- α-quartz silica, B-C pair (B_Si–C_O), lowest-energy configuration for each charge state: HSE06 (remark: its two charges lie on unlike sites or axes; not checked against measurements) (0/-1) acceptor level above the valence band 5.18 eV, pressure coefficient of the energy separation from the VBM up to the (0/-1) level 109 meV/GPa, d[EC − ε(0/-1)]/dP -4 meV/GPa